Task: estimate the PBEsol result for monoclinic ordered In₀.₂₅Ga₀.₂₅Al₀.₅ in Pm (remark: doubtful: the cell and its end members may not have kept one structure).
Answer: energy of mixing from GaAl and InAl in the Pm structure 30.3 meV/atom

Q: What does PET-OMat-S (machine-learned potential) give for monoclinic ordered In₀.₃₇₅Ga₀.₁₂₅Al₀.₅ in Pm (remark: doubtful: the cell and its end members may not have kept one structure)?
A: The energy of mixing from GaAl and InAl in the Pm structure is 2.561 meV/atom.

Q: What does PET-OMat-S (machine-learned potential) give for monoclinic ordered In₀.₁₂₅Ga₀.₃₇₅Al₀.₅ in Pm (remark: doubtful: the cell and its end members may not have kept one structure)?
A: The energy of mixing from GaAl and InAl in the Pm structure is 19.2 meV/atom.